* Q³ α-cristobalite SiO2(101) surface (4.9 SiOH nm⁻²), band of the O-H stretch of weakly hydrogen-bonded OH bonded to Si (the higher in wavenumber of 2 such; 4 modes per cell) at the reacting site after the step O-MoOCl3* + H2O → O-MoOCl2(OH)* + HCl (earlier: MoOCl4 binds at O-H and loses Cl as HCl), 1.6 nm² cell: rev-vdW-DF2 (remark: such values missed their lab check in r2SCAN+rVV10; the product may have lower forms) mean harmonic wavenumber weighted by IR intensity 3579 cm⁻¹
* the second transition state in the aqueous cleavage of the Si-N bond of Si(NH2)(OH)2-N(SiH3)2 (a cluster model of silicon nitride) by HO2⁻ (keeping its O-O bond), 3 further explicit waters, etchant at 1 mol/L, associative path; at this point: H transfer: B3LYP-D4/C-PCM silicon–nitrogen separation along the bond to the leaving group 1.765 Å, imaginary frequency magnitude 883 cm⁻¹
* aminated monoclinic HfO2(001), with 3.8 bridging NH2 and 3.8 bridging OH per nm², O atom (bonded to Ru, and to Hf of the surface) of intact adsorbed RuO4, coverage 0.95 per nm²: r2SCAN on r2SCAN+rVV10 geometries (remark: the surface is metastable, as it has a lower form; less sure, as electrons probably drifted into a level that the hole pulls down) Bader charge of O with the core hole (hole charge included) -0.54 e, increase in the adsorbate's Bader electron population with the core hole (an overestimate of the charge transfer) 0.59
* Au [Fm-3m], B trapped at a vacancy, B next to 5 Au, including the vacancy's formation, B taken from α-rhombohedral B: DFT (r2SCAN) (remark: not checked against measurements) energy of solution ΔE_sol (ZPE not included) 2.15 eV
* amorphous Ga-Zn-O with Ga:Zn = 1:2, Ga atom (bonded to 4 O; 3.84 Å from the defect) at an O vacancy (charge 0; the missing O was bonded to 1 Ga and 3 Zn; nearest metals Zn at 1.5 Å, Ga at 1.7 Å, Zn at 2.2 Å, Zn at 2.2 Å and Zn at 3.3 Å): DFT (r2SCAN) (remark: such values missed their lab check; a learned potential made the glass) C_Q (e²qQ/h) of ⁷¹Ga 13.2 MHz, ηQ 0.74
* zinc-blende GaAs [F-43m, cubic], migration of the argon interstitial, path: the lowest for long-range travel, charge 0: hybrid DFT (HSE06) (remark: the same calculation in r2SCAN missed its lab check) minimum eigenvalue of ΔPij = Pij(saddle) − ⟨Pij(ground state)⟩, averaged over orientations, P being the elastic dipole tensor (positive for expansion) -2.7 eV, ΔP2 (ΔP1 ≤ ΔP2 ≤ ΔP3), principal values of the saddle-point elastic dipole minus the orientation-averaged ground-state dipole, positive = expansive -1.2 eV, maximum eigenvalue of the elastic dipole difference P_saddle − ⟨Pgs⟩, with ⟨ ⟩ the average over orientations (positive = expansive) 10.5 eV
* amorphous In-Ga-O with In:Ga = 1:2, In atom (with a share of the trapped electrons; neighbours O at 2.10, 2.10 and 2.17 Å; nearest metal Ga at 2.50 Å; 4.76 Å from the defect) at interstitial H (charge -1; as a hydroxyl; nearest metals Ga at 2.3 Å, Ga at 2.4 Å, Ga at 2.6 Å, Ga at 3.0 Å and In at 3.3 Å): LAK ΔSCF on r2SCAN geometries (remark: not checked against measurements; a learned potential made the glass; metals trap two of the electrons, and in HSE06 such forms are almost never as stable as charge +1; without the cell's charged background, about 0.2 eV higher per unit of positive charge) XPS chemical shift ΔEb of the In 3d level relative to its mean in the defect-free film -0.13 eV
* diamond cubic Si, tellurium–tellurium complex (Te_Si–Te_Si), charge +1, spin 1/2, about C3v symmetry, nucleus: Si with 4 Si at 2.35 to 2.36 Å, 5.73 Å from the atom with the most spin, mean of 6 alike: r2SCAN on HSE06 geometries (remark: probably depends on the cell's size) spin density integrated over the atom's Voronoi cell 0.006 electrons
* W diffusion along the Σ11 (113)[1-10] symmetric tilt grain boundary in fcc Ir: DFT-PBEsol (remark: the same calculation in r2SCAN missed its lab check) energy of substitutional W relative to the lowest-energy W configuration there 0.00 eV, energy of the W_Ir–v_Ir pair above the most favourable W configuration there 1.68 eV
* In-Ga-Zn oxide (amorphous, 1:2:1 metal atomic ratio), In atom (bonded to 5 O; 3.82 Å from the defect) at an O vacancy (charge +2; the missing O was bonded to 2 Ga and 1 Zn; nearest metals Zn at 2.1 Å, Ga at 2.3 Å, Ga at 2.9 Å, Ga at 3.0 Å and Zn at 3.7 Å): HSE06 on r2SCAN geometries (remark: such values missed their lab check, which had only other elements; a learned potential made the glass) C_Q (e²qQ/h) of ¹¹⁵In 100 MHz
* TiC [Fm-3m, cubic], vacancy-mediated palladium diffusion, on C's site, paired with a vacancy of C: DFT (r2SCAN) net Bader charge of the Pd atom in the transition state -0.78 e, Pd magnetic moment at the saddle point 0 Bohr magnetons, V_rel (saddle point) 19.7 Å3, closest Pd-C contact in the saddle-point configuration 2.15 Å, closest Pd-Ti contact in the saddle-point configuration 2.35 Å
* lone F atom on freestanding monolayer h-BN hosting a 21.8° tilt boundary of 5–7 rings with homonuclear N–N bonds, the relaxed defect's two sides differ, and one is called the upper, where it lands from below: HSE06-D3(BJ) on r2SCAN+rVV10 geometries total spin magnetic moment 1 Bohr magnetons